Q: What does ωB97X-D3(BJ) give for the transition state for the protolysis reaction NbBr5 + (CH3)3CNH2 → Nb((CH3)3CNH)Br4 + HBr in the gas phase (on the singlet potential energy surface)?
A: The Nb-Br distance (breaking bond) is 3.01 Å, the Nb-Br Mayer bond order (breaking bond) is 0.48, the H-N distance (breaking bond) is 1.62 Å, the H-N Mayer bond order (breaking bond) is 0.12, the Nb-N distance (forming bond) is 2.03 Å and the Nb-N Mayer bond order (forming bond) is 0.91.